| crystal | symmetry | case | theory | result |
|---|---|---|---|---|
| cuprous oxide | Pn$\bar{3}$m, No. 224 | +0.8% biaxial strain in the (110) plane | GGA-PBE | energy relative to the unstrained cell 0.225 meV/atom; mean in-plane stress, positive in tension 0.356 GPa |
| AgInAsCl | I2$_{1}$2$_{1}$2$_{1}$, No. 24 | +2% biaxial strain in the (001) plane | GGA-PBE | energy relative to the unstrained cell 3.061 meV/atom; mean in-plane stress, positive in tension 0.876 GPa |
| In$_{5}$AlN$_{6}$ | P3m1, No. 156 | -0.75% biaxial strain in the (0001) plane | GGA-PBE | energy relative to the unstrained cell 1.529 meV/atom; mean in-plane stress, positive in tension -1.910 GPa |
| Pb$_{2}$MgSSe$_{2}$ | Immm, No. 71 | +1% biaxial strain in the (010) plane | GGA-PBE | energy relative to the unstrained cell 2.307 meV/atom; mean in-plane stress, positive in tension 1.266 GPa |
| BaPbTi2O6 | Amm2 | +1.5% biaxial strain in the (001) plane | PET-OMAD-S+D3(BJ) (machine-learned potential) | energy relative to the unstrained cell 5.734 meV/atom; mean in-plane stress, positive in tension 4.890 GPa |
| lead zirconate | Cmcm, No. 63 | +1.6% uniaxial strain along [100] | PET-OMat-S (machine-learned potential) | energy relative to the unstrained cell 2.380 meV/atom; uniaxial stress, positive in tension 3.240 GPa |
| monoclinic GaAlO3 | C2/m | +5.4% shear strain between [010] and [001] | PET-OMAD-S (machine-learned potential) | energy relative to the unstrained cell 5.254 meV/atom; shear stress 3.072 GPa |
| Cu2ZnGeTe4 | I-42m | +1.6% biaxial strain in the (001) plane | PET-OMat-S (machine-learned potential) | energy relative to the unstrained cell 2.637 meV/atom; mean in-plane stress, positive in tension 0.908 GPa |